First-principles data

amorphous ZrO2, interstitial Cu by HSE (remark: this method missed its lab check; a learned potential made the glass) -> σ[ε_vert(+3→+2) − E_VBM] over sites 0.36 eV, σ[ε_vert(+2→+1) − E_VBM] over sites 0.33 eV, σ[ε_vert(+1→+2) − E_VBM] over sites 0.24 eV, σ[ε_vert(0→+1) − E_VBM] over sites 0.21 eV, σ[ε_vert(-1→0) − E_VBM] over sites 0.16 eV
amorphous InGaZnO4, W on Ga's site by HSE (remark: this method missed its lab check; a learned potential made the glass; only 3 of 6 sites gave a value) -> σ[ε_vert(+1→+2) − E_VBM] over sites 0.67 eV
amorphous HfAl2O5, F on O's site by HSE (remark: this method missed its lab check; a learned potential made the glass; only 3 of 6 sites gave a value) -> σ[ε_vert(0→+1) − E_VBM] over sites 1.16 eV